DFT results

Formula & Space group & Case & Method & Remark & Result \\
\hline
ZnSnO3 & R3m, no. 160 & +2.4% biaxial strain in the (0001) plane, other dimensions held & DFT-LDA & - & energy relative to the unstrained cell 15.06 meV/atom; mean in-plane stress, positive in tension 8.651 GPa \\
cinnabar HgTe & - & +1% biaxial strain in the (0001) plane & GGA-PBE & - & energy relative to the unstrained cell 0.318 meV/atom; mean in-plane stress, positive in tension 0.141 GPa \\
Sr2ZrHfO6 & I4/m, no. 87 & -1.5% biaxial strain in the (110) plane & PET-OMat-S (machine-learned potential) & - & energy relative to the unstrained cell 7.272 meV/atom; mean in-plane stress, positive in tension -5.668 GPa \\
ZrGeO4 & I-4m2 & +3% biaxial strain in the (110) plane & DFT-LDA & - & energy relative to the unstrained cell 14.77 meV/atom; mean in-plane stress, positive in tension 6.573 GPa \\
w-BN & P63mc & +0.5% uniaxial strain along [0001] & r2SCAN meta-GGA & - & energy relative to the unstrained cell 0.419 meV/atom; uniaxial stress, positive in tension 5.183 GPa \\
BaSrHfTiO6 & P4/nmm, no. 129 & -2.25% biaxial strain in the (001) plane & CHGNet 0.3.0 (machine-learned potential) & - & energy relative to the unstrained cell 14.54 meV/atom; mean in-plane stress, positive in tension -7.952 GPa \\
TaNbP2 & Imm2, no. 44 & +1.5% biaxial strain in the (001) plane & r2SCAN meta-GGA & - & energy relative to the unstrained cell 8.718 meV/atom; mean in-plane stress, positive in tension 5.751 GPa \\
Cd2HgS3 & Imm2 & -2.25% biaxial strain in the (001) plane, other dimensions held & Stillinger-Weber (force field) & - & energy relative to the unstrained cell 11.90 meV/atom; mean in-plane stress, positive in tension -3.544 GPa \\
hexagonal close-packed Ti & - & +1.5% uniaxial strain along [1-100] & MEAM (force field) & - & energy relative to the unstrained cell 1.478 meV/atom; uniaxial stress, positive in tension 1.787 GPa \\
Ti2Zr2MoC5 & R3m & -1.5% biaxial strain in the (0001) plane & MACE-MPA-0 (machine-learned potential) & - & energy relative to the unstrained cell 7.808 meV/atom; mean in-plane stress, positive in tension -7.413 GPa \\
Co3NiCu & R3m, no. 160 & +0.8% uniaxial strain along [0001] & EAM (force field) & - & energy relative to the unstrained cell 0.555 meV/atom; uniaxial stress, positive in tension 1.966 GPa \\
WC-type VN & - & +3% uniaxial strain along [1-100] & SevenNet-l3i5 (machine-learned potential) & - & energy relative to the unstrained cell 10.30 meV/atom; uniaxial stress, positive in tension 12.69 GPa \\
zinc-blende AlAs & F-43m & -4.5% biaxial strain in the (001) plane, other dimensions held & GGA-PBE & - & energy relative to the unstrained cell 50.70 meV/atom; mean in-plane stress, positive in tension -8.368 GPa \\
InScO3 & C2/m, no. 12 & +2% biaxial strain in the (010) plane & GGA-PBE & doubtful & energy relative to the unstrained cell 8.254 meV/atom; hole mass (harmonic mean over directions) 2.829 m_e \\
Fe3CoNi8 & Pmmm, no. 47 & -0.75% biaxial strain in the (100) plane & EAM (force field) & - & energy relative to the unstrained cell 0.596 meV/atom; mean in-plane stress, positive in tension -1.188 GPa \\
TiCu & P-6m2, no. 187 & -1.6% biaxial strain in the (0001) plane & GGA-PBEsol & doubtful & energy relative to the unstrained cell 5.632 meV/atom \\
CoFe & Cmmm, no. 65 & -2% biaxial strain in the (001) plane & EAM (force field) & - & energy relative to the unstrained cell 10.99 meV/atom; mean in-plane stress, positive in tension -8.146 GPa \\
Si2GeSn & P-4m2, no. 115 & +2% biaxial strain in the (001) plane & revPBE & - & energy relative to the unstrained cell 6.736 meV/atom; mean in-plane stress, positive in tension 1.987 GPa \\
GeSe & - & sheet, -3% biaxial strain in its plane & PET-OMat-S (machine-learned potential) & - & energy relative to the unstrained cell 13.59 meV/atom; mean in-plane stress, positive in tension -1.864 N/m \\
TeSe2 & P4_32_12, no. 96 & -1% biaxial strain in the (110) plane & PET-OMAD-S (machine-learned potential) & - & energy relative to the unstrained cell 1.465 meV/atom; mean in-plane stress, positive in tension -0.824 GPa \\
NaBiS2 & R-3m, no. 166 & +2% uniaxial strain along [11-20] & GGA-PBEsol & - & energy relative to the unstrained cell 2.060 meV/atom; uniaxial stress, positive in tension 1.435 GPa \\
fluorite-type CoSi2 & Fm-3m & +2.4% uniaxial strain along [111] & GFN1-xTB (tight binding) & - & energy relative to the unstrained cell 3.306 meV/atom; uniaxial stress, positive in tension 3.095 GPa \\
MgZn2O3 & Imm2, no. 44 & +3.6% shear strain between [001] and [100] & GGA-PBEsol & - & energy relative to the unstrained cell 3.099 meV/atom; shear stress 2.352 GPa \\
Cu2GaAlO4 & P-3m1, no. 164 & -1% biaxial strain in the (0001) plane & SevenNet-l3i5 (machine-learned potential) & - & energy relative to the unstrained cell 1.888 meV/atom; mean in-plane stress, positive in tension -2.855 GPa \\
CsI & Fm-3m, no. 225 & +3% biaxial strain in the (001) plane, other dimensions held & LAK & - & energy relative to the unstrained cell 9.201 meV/atom; mean in-plane stress, positive in tension 0.799 GPa \\
HfZrSe10 & - & 2D sheet, +0.5% biaxial strain in its plane & GGA-PBEsol & - & energy relative to the unstrained cell 0.470 meV/atom; mean in-plane stress, positive in tension 0.429 N/m \\
SnGeTe2 & R-3m, no. 166 & +1.6% biaxial strain in the (0001) plane & r2SCAN meta-GGA & - & energy relative to the unstrained cell 3.659 meV/atom; mean in-plane stress, positive in tension 1.288 GPa \\
Ta2CoNiSi2 & R3m, no. 160 & +1.12% shear strain between [11-20] and [1-100] & PET-OMat-S (machine-learned potential) & - & energy relative to the unstrained cell 0.582 meV/atom; shear stress 1.074 GPa \\
Sn2BiSb3Te8 & Cm, no. 8 & -0.75% biaxial strain in the (100) plane & rev-vdW-DF2 & - & energy relative to the unstrained cell 0.773 meV/atom; mean in-plane stress, positive in tension -0.497 GPa \\
InGaAl2O6 & Cm & +3% biaxial strain in the (010) plane, other dimensions held & PET-OMat-S (machine-learned potential) & - & energy relative to the unstrained cell 21.42 meV/atom; mean in-plane stress, positive in tension 9.595 GPa \\
MnZnO2 & P3m1, no. 156 & -3% biaxial strain in the (0001) plane & rigid-ion Morse (force field) & - & energy relative to the unstrained cell 10.60 meV/atom; mean in-plane stress, positive in tension -4.724 GPa \\
Nb3VSe6 & P6322 & +1.5% uniaxial strain along [1-100] & PET-OMat-S (machine-learned potential) & - & energy relative to the unstrained cell 1.774 meV/atom; uniaxial stress, positive in tension 1.867 GPa \\